Computed values

AgCuIn₄ (P4/mmm); SevenNet-l3i5 (machine-learned potential); Voigt–Reuss–Hill shear modulus 9.30 GPa; aggregate Young's modulus Y (VRH) 26.24 GPa; elastic constant C11 64.01 GPa; elastic constant C12 43.12 GPa; elastic constant C13 41.96 GPa; elastic constant C33 58.51 GPa
B3Si (Imma), Cl substituting for B (site 2 of 4), 1 in 48; PBEsol+D3 (remark: doubtful: it includes the strain energy of another functional's geometry); substitution energy 5.2 eV
Br₅Li₃Tl₂ (C2/m); PBEsol; calculated bandgap energy 3.0 eV
AlC₂Mn₄Sn (P6̄m2), neutral C-site vacancy (VC), 32-atom simulation cell; HISS (remark: not the ground state); density of states within about 0.4 eV of the Fermi energy 0.302 states/eV per atom; spin polarization P close to the Fermi level 7.31 %; total spin moment ms of the cell 52.64 Bohr magnetons; maximum site-projected spin moment 3.661 Bohr magnetons
AgAl₅ (P4/mmm); PBEsol; density of states within about 0.4 eV of the Fermi energy 0.372 states/eV per atom
scandium monoselenide (ScSe) (P6₃/mmc), I replacing Se (ISe) (site 1 of 2), sublattice concentration 1/16; HSE06; substitution energy 3.0 eV
PdTeSe (P21/m), (010) surface, 7.8 Å film; PBEsol; E_vac − EF 4.7 eV
Mg₂P₄SiSn (I4̄); HSE06; calculated width of the largest electronic gap close to EF 2.338 eV; calculated occupied-unoccupied gap 2.338 eV
ordered SnS₀.₅Se₁.₅ (Pmn2₁), two-dimensional crystal, number of layers: 2; MGGAC (remark: doubtful); E_vac − E_VBM 6.7 eV
MoS₆SnW, neutral Sn-on-S antisite defect (SnS) (next to 2 Mo and 1 W) in a sheet, pure-element reservoirs, 27-atom supercell; vdW-DF2 (remark: doubtful: it includes the strain energy of another functional's geometry); defect formation energy 1.8 eV
Sc2MnPt9 (P4/mmm), neutral H interstitial, 24-atom cell; PBEsol+DMFT; largest screened d-shell local moment in the paramagnetic phase 3.969 Bohr magnetons; max. instantaneous d moment 4.064 Bohr magnetons
CrB-type tungsten monoboride(100) surface, 9.5 Å slab; LDA; E_vac − EF 4.7 eV